DFT results

ScCd7 [No. 63] was studied in r2SCAN, where its average volume per atom equals 21.4 A^3/atom.
Within r2SCAN, Hf2AuC [No. 63] is found to have an ε′(633 nm) of 5.4 and an ε2 at 633 nm of 15.
Within r2SCAN+rVV10, RbGdMnS3 [Cmcm] is found to have an average volume per atom of 26.1 A^3/atom.
MgMnCrS4 [No. 15] was studied in HSE06, where its calculated band-gap energy equals 0.80 eV.
Within r2SCAN, MgPdCu4 [No. 216] is found to have an average volume per atom of 13.2 A^3/atom.
Within r2SCAN, Pt2AgAu9 [No. 123] is found to have a small-sphere absorption in water over the 400–700 nm range of 22 μm²/μm³ and a small-sphere absorption in water over the 700–1350 nm range of 4.4 μm²/μm³.
Within r2SCAN, Hf2VFeAl2 [No. 38] is found to have a Hf 5d contribution to N(EF) in states per eV per Hf atom of 0.92, a V 3d contribution to N(EF) in states per eV per V atom of 0.81, a Fe 3d contribution to N(EF) in states per eV per Fe atom of 0.67 and an Al 3p contribution to N(EF) in states per eV per Al atom of 0.21.
Y2Ni3CuAl4 [No. 115] was studied in r2SCAN, where its resistivity × MFP, worst axis equals 16.6 ×10⁻¹⁶ Ω m².
PbCd3Cl8 [R-3m] was studied in r2SCAN+rVV10 shifted to the HSE06 gap, where its n(E ⊥ c) at 589 nm equals 1.96 and its index of refraction for c-polarized light (589 nm) equals 1.89.
Within r2SCAN, MgIrZnSi [P-3m1] is found to have an ε′(633 nm) of 3.5 and an ε2 at 633 nm of 10.
SnBi3Sb4 [No. 38] was studied in r2SCAN+rVV10, where its g(EF) equals 0.42 per eV per atom.
Within r2SCAN+rVV10, InGeTe [No. 166] is found to have an ε′(633 nm) of 16 and an ε2 at 633 nm of 3.9.
CuCoHfS4 [No. 74] was studied in r2SCAN, where its E_hull equals 54 meV atom⁻¹, its cohesive energy (E_coh) equals 4.81 eV/atom, its theoretical density equals 5.76 g/cm³ and its formation energy E_f calculated with spin–orbit coupling (SOC) equals -0.979 eV/atom.
Within r2SCAN+rVV10, Tl3Br2Cl [No. 71] is found to have an electron effective mass m* of 0.34 m0.
Within r2SCAN, GdCmV2O8 [No. 119] is found to have an average Bader volume per Gd atom of 14.1 Å3, an average Bader volume of Cm of 16.3 Å3, an average Bader volume per V atom of 7.5 Å3 and an average Bader volume per O atom of 15.3 Å3.
Within r2SCAN, Gd2MoO3(SeO3)3 [No. 2] is found to have an electron effective mass m* of 9.90 m0.
Sc6Ir5Al [No. 71] was studied in r2SCAN, where its g(EF) equals 0.13 per eV per atom.
ZrTi2Ni2Pd2As4 [No. 6] was studied in r2SCAN, where its formation energy from the elements equals -0.80 eV/atom.
RbSr2PuO5 [No. 71] was studied in r2SCAN, where its electron effective mass mn* (density of states) equals 23 m0, its electron effective density of states (Nc) at 300 K equals 2.7e+21 per cm³, its separation between the lowest conduction band and the next one of the same spin equals 0.10 eV, its effective mass of a hole (m*h) equals 3.7 m0, its hole density-of-states effective mass equals 4.6 m0 and its effective density of states in the valence band at 300 K equals 2.5e+20 per cm³.
Within HSE06, HgH4Se [No. 2] is found to have a calculated band-gap energy of 0.00 eV.
YPd4Ge [No. 51] was studied in r2SCAN, where its average volume per atom equals 17.2 A^3/atom.
Within r2SCAN, CaPt4In [No. 216] is found to have a Drude plasma frequency of 3.91 eV, an RMS Fermi velocity of 5.52 ×10⁵ m/s and a λ × ρ0 of 18.7 ×10⁻¹⁶ Ω m².
YZnGa [No. 194] was studied in r2SCAN, where its ε′(633 nm) equals -4.6 and its ε2 at 633 nm equals 13.
Within r2SCAN, BaCaOsO6 [No. 149] is found to have a formation energy from the elements of -2.05 eV/atom.